Calculated properties

According to HSE06+D3, C6N12O16 (space group P21/c) (at 3 GPa) has a calculated VBM–CBM gap of 4.01 eV.
According to LDA, MgY2Se4 (space group I-4) has an E<sub>form</sub> of -1.40 eV/atom.
According to PET-OMat-S (machine-learned potential), In<sub>3</sub>Te<sub>4</sub> (space group C2/m, monoclinic) has a frequency of the lowest Γ-point optical mode (negative values denote imaginary frequencies) of 27.07 1/cm.
At the HSE06 level, a 2D form of YI<sub>3</sub> (on the lattice of NpI3) shows an electron band mass of 0.56 m0.